Mo2AlC MAX phase [P63/mmc]
functional: MACE-MPA-0 (machine-learned potential)
heat of formation: -0.2 eV atom⁻¹